{"compound": "In3AlAs4 (indium aluminum arsenide)", "space_group": "P-43m", "system": "Pb atom occupying an In lattice site (Pb_{In}), atomically ordered alloy", "method": "r2SCAN+rVV10", "QTAIM charge of the Pb atom with the defect in the +1 charge state [e]": 0.62}